OH-terminated 4H-SiC(0001) (one OH per surface Si atom), etch step (*C)3Si(OH) + HCl(g) → (*C)2SiCl(OH) + *CH (HCl breaking the Si-C back bond), simulation box with 0.98 nm² in-plane area by transition-state theory on HSE06-D3(BJ)//r²SCAN+rVV10 with a ωB97M-V cluster correction (remark: r2SCAN+rVV10 missed its lab check on barriers; on the hexagonally stacked one of this polytype's two terraces) => log10(r/s⁻¹) for barrier crossing per vacant site from the gas at 1 Torr and 25 °C -61.3, log10(r/s⁻¹) for barrier crossing per vacant site from the gas at 1 Torr and 250 °C -34.1, log10(r/s⁻¹) for barrier crossing per vacant site from the gas at 1 Torr and 600 °C -19.6, log10(k/s⁻¹) for barrier crossing from the adsorbed state at 25 °C -56.2, log10(k/s⁻¹) for barrier crossing from the adsorbed state at 250 °C -27.1, log10(k/s⁻¹) for barrier crossing from the adsorbed state at 600 °C -11.6
H-terminated Si(100)-(2×1), one H per dimer atom, etch step (*Si)2(*SiH)SiF + HF(g) → (*Si)2SiF2 + *SiH2 (HF breaking the Si-Si dimer bond; biaxially strained by -2%), periodic surface cell, 1.14 nm² in area by transition-state theory on ωB97M-V//r²SCAN+rVV10 with a CCSD(T) cluster correction (remark: r2SCAN+rVV10 missed its lab check on barriers) => log10(rate/s⁻¹) per free site, from the gas at 1 Torr and 25 °C -19.9, log10(rate/s⁻¹) per free site, from the gas at 1 Torr and 250 °C -10.0, log10(rate/s⁻¹) per free site, from the gas at 1 Torr and 600 °C -4.6, log10(k/s⁻¹) from the adsorbed state at 25 °C -15.5, log10(k/s⁻¹) from the adsorbed state at 250 °C -3.5, log10(k/s⁻¹) from the adsorbed state at 600 °C 2.9